Task: estimate the optB88-vdW//rev-vdW-DF2 result for the reaction 2 [Al(CH3)2Cl]2(g) + NiCl2(g) → NiAl(s) + 3 Al(CH3)Cl2(g) + 5 CH3(g) (remark: this method missed its lab check, putting depositions too far uphill).
Answer: electronic contribution to the reaction energy 7.08 eV, Gibbs free energy of reaction at 200 °C and 1 bar partial pressure of each gas 3.00 eV, Gibbs free energy of reaction at 300 °C and 1 bar partial pressure of each gas 2.28 eV and Gibbs free energy of reaction at 400 °C and 1 bar partial pressure of each gas 1.55 eV

Q: What does rev-vdW-DF2 give for the reaction Ta((CH3)3CN)(N(CH3)2)3(g) → Ta(s) + CH3C(CH2)CH3(g) + 3 CH3NCH2(g) + 2 H2(g) + 1/2 N2(g) (remark: this method missed its lab check, putting depositions too far uphill)?
A: The electronic contribution to the reaction energy is 5.70 eV, the Gibbs free energy of reaction at 200 °C and 1 bar partial pressure of each gas is 1.04 eV, the Gibbs free energy of reaction at 300 °C and 1 bar partial pressure of each gas is 0.22 eV and the Gibbs free energy of reaction at 400 °C and 1 bar partial pressure of each gas is -0.60 eV.

Task: estimate the RPBE//rev-vdW-DF2 result for the reaction Ir(EtCp)(CO)2(g) + 1/4 O2(g) → Ir(s) + cyclo[C(CHCH3)CHCHCHCH](g) + 2 CO(g) + 1/2 H2O(g) (remark: this method missed its lab check, putting depositions too far uphill).
Answer: electronic contribution to the reaction energy 1.11 eV, Gibbs free energy of reaction at 200 °C and 1 bar partial pressure of each gas -0.70 eV, Gibbs free energy of reaction at 300 °C and 1 bar partial pressure of each gas -1.04 eV and Gibbs free energy of reaction at 400 °C and 1 bar partial pressure of each gas -1.38 eV

Q: What does r2SCAN+rVV10//rev-vdW-DF2 give for the reaction RuH2(PF3)4(g) + 1/4 (CH3)3CNH2(g) → Ru(s) + 4 PF3(g) + CH4(g) + 1/4 NH3(g) (remark: this method missed its lab check, putting depositions too far uphill)?
A: The electronic contribution to the reaction energy is 2.46 eV, the Gibbs free energy of reaction at 200 °C and 1 bar partial pressure of each gas is -0.67 eV, the Gibbs free energy of reaction at 300 °C and 1 bar partial pressure of each gas is -1.28 eV and the Gibbs free energy of reaction at 400 °C and 1 bar partial pressure of each gas is -1.88 eV.

Q: What does rev-vdW-DF2 give for the reaction MoHCp(CO)3(g) + 3/4 CH3OH(g) → Mo(s) + CpH(g) + 3/8 CH2CHCCH(g) + 3/2 CO2(g) + 3/4 HCHO(g) (remark: this method missed its lab check, putting depositions too far uphill)?
A: The electronic contribution to the reaction energy is 1.06 eV, the Gibbs free energy of reaction at 200 °C and 1 bar partial pressure of each gas is -0.18 eV, the Gibbs free energy of reaction at 300 °C and 1 bar partial pressure of each gas is -0.42 eV and the Gibbs free energy of reaction at 400 °C and 1 bar partial pressure of each gas is -0.66 eV.

Q: What does r2SCAN+rVV10//rev-vdW-DF2 give for the reaction NbH3Cp2(g) + 2 SiHCl3(g) + 11/6 H2(g) → NbSi2(s) + CpH(g) + 5/3 CH3CCH(g) + 6 HCl(g) (remark: this method missed its lab check, putting depositions too far uphill)?
A: The electronic contribution to the reaction energy is 6.60 eV, the Gibbs free energy of reaction at 200 °C and 1 bar partial pressure of each gas is 3.69 eV, the Gibbs free energy of reaction at 300 °C and 1 bar partial pressure of each gas is 3.07 eV and the Gibbs free energy of reaction at 400 °C and 1 bar partial pressure of each gas is 2.47 eV.

Q: What does r2SCAN+rVV10//rev-vdW-DF2 give for the reaction Rh(EtCp)(cod)(g) + 15/2 N2H4(g) → Rh(s) + 15 HCN(g) + 18 H2(g) (cod: 1,5-cyclooctadiene) (remark: this method missed its lab check, putting depositions too far uphill)?
A: The electronic contribution to the reaction energy is 21.56 eV, the Gibbs free energy of reaction at 200 °C and 1 bar partial pressure of each gas is -0.04 eV, the Gibbs free energy of reaction at 300 °C and 1 bar partial pressure of each gas is -3.51 eV and the Gibbs free energy of reaction at 400 °C and 1 bar partial pressure of each gas is -7.03 eV.

Q: What does rev-vdW-DF2 give for the reaction 8/7 MoSi2(s) + MoCl4(g) → 3/7 Mo5Si3(s) + SiCl4(g) (remark: this method missed its lab check, putting depositions too far uphill)?
A: The electronic contribution to the reaction energy is -2.18 eV, the Gibbs free energy of reaction at 200 °C and 1 bar partial pressure of each gas is -2.01 eV, the Gibbs free energy of reaction at 300 °C and 1 bar partial pressure of each gas is -1.98 eV and the Gibbs free energy of reaction at 400 °C and 1 bar partial pressure of each gas is -1.94 eV.

Task: estimate the r2SCAN+rVV10//rev-vdW-DF2 result for the reaction Co(Me-amd)2(g) + Si2H6(g) → CoSi2(s) + 2 CH3NC(CH3)NCH2(g) + 4 H2(g) (Me-amd: N,N'-dimethylacetamidinate) (remark: this method missed its lab check, putting depositions too far uphill).
Answer: electronic contribution to the reaction energy 0.25 eV, Gibbs free energy of reaction at 200 °C and 1 bar partial pressure of each gas -2.29 eV, Gibbs free energy of reaction at 300 °C and 1 bar partial pressure of each gas -2.72 eV and Gibbs free energy of reaction at 400 °C and 1 bar partial pressure of each gas -3.17 eV

Q: What does RPBE//rev-vdW-DF2 give for the reaction Ta((CH3)3CN)(N(CH3)2)3(g) + Si2H6(g) → TaSi2(s) + CH3C(CH2)CH3(g) + 2 CH3NCH2(g) + 2 HCN(g) + 13/2 H2(g) (remark: this method missed its lab check, putting depositions too far uphill)?
A: The electronic contribution to the reaction energy is 5.32 eV, the Gibbs free energy of reaction at 200 °C and 1 bar partial pressure of each gas is -1.93 eV, the Gibbs free energy of reaction at 300 °C and 1 bar partial pressure of each gas is -3.20 eV and the Gibbs free energy of reaction at 400 °C and 1 bar partial pressure of each gas is -4.47 eV.

Q: What does r2SCAN+rVV10//rev-vdW-DF2 give for the reaction Ni(iPr-amd)2(g) + 2 SiH3CH3(g) → NiSi2(s) + 2 CH3CH(CH3)NC(CH3)NC(CH3)CH3(g) + 3 H2(g) + 2 CH4(g) (iPr-amd: N,N'-diisopropylacetamidinate) (remark: this method missed its lab check, putting depositions too far uphill)?
A: The electronic contribution to the reaction energy is -0.90 eV, the Gibbs free energy of reaction at 200 °C and 1 bar partial pressure of each gas is -3.77 eV, the Gibbs free energy of reaction at 300 °C and 1 bar partial pressure of each gas is -4.30 eV and the Gibbs free energy of reaction at 400 °C and 1 bar partial pressure of each gas is -4.83 eV.

Task: estimate the rev-vdW-DF2 result for the reaction MoBr4(g) + 8 SiH2Cl2(g) → MoSi2(s) + 4 SiCl4(g) + 2 SiBr2(g) + 8 H2(g) (remark: this method missed its lab check, putting depositions too far uphill).
Answer: electronic contribution to the reaction energy -1.33 eV, Gibbs free energy of reaction at 200 °C and 1 bar partial pressure of each gas -3.67 eV, Gibbs free energy of reaction at 300 °C and 1 bar partial pressure of each gas -4.08 eV and Gibbs free energy of reaction at 400 °C and 1 bar partial pressure of each gas -4.50 eV